an O vacancy with added 2 F near the interface of amorphous SiO2 on amorphous InGaZnO4 (model 2), 6.6 Å into the amorphous InGaZnO4 from interface 1
functional: HISS
remark: one site in one model; a nearby site is lower; a lower state of another sort isn't counted; a lower structure may be missing; not checked against measurements
passivation reaction energy referenced to F2 molecules, with the Fermi level at mid-gap of amorphous InGaZnO4 (negative = exothermic): -6.93 eV
passivation reaction energy ΔE (reactants 2 HF, product H2, negative if exothermic), EF at amorphous InGaZnO4 midgap: -0.85 eV

defect complex V_O + 2 F near the heterointerface of an amorphous Al2O3 film on amorphous InGaZnO4, 5.1 Å deep in a-Al2O3, measured from interface 1
functional: r²SCAN
remark: one site in one model; a nearby site is lower; a lower state of another sort isn't counted; a lower structure may be missing; not checked against measurements
passivation reaction energy referenced to F2 molecules, with the Fermi level at mid-gap of amorphous InGaZnO4 (negative = exothermic): -7.17 eV
passivation reaction energy ΔE (reactants 2 HF, product H2, negative if exothermic), EF at amorphous InGaZnO4 midgap: -1.53 eV